Computed values

TiPdSi2 (Pmc21), (110) surface, 8.8 Å film
functional: MS2
work function Φ: 4.5 eV

Sr<sub>2</sub>CuAsO<sub>6</sub> (Fm-3m, #225), Sn<sub>As</sub> defect, 1 in 4
functional: GGA-PBE
remark: doubtful: it includes the strain energy of another functional's geometry
ΔE<sub>sub</sub>: 0.0 eV

HfSnS<sub>4</sub> (P-3m1, #164), N<sub>S</sub> defect (next to 3 Hf), 1 in 16
functional: optB88-vdW
computed largest eigenvalue gap in the neighborhood of the Fermi level: 0.845 eV
computed E<sub>gap</sub> (HOMO-LUMO): 0.000 eV

GeSi<sub>2</sub>N<sub>4</sub> (Pm, #6)
functional: PBEsol0
computed largest eigenvalue gap in the neighborhood of the Fermi level: 5.949 eV
computed E<sub>gap</sub> (HOMO-LUMO): 5.949 eV